Calculated properties

GFN1-xTB (tight binding) run on GeSi2 [I-4m2], ε_[001] = -2%, uniaxial finished: strain energy = 2.237 meV per atom, uniaxial tensile stress (negative in compression) = -1.543 GPa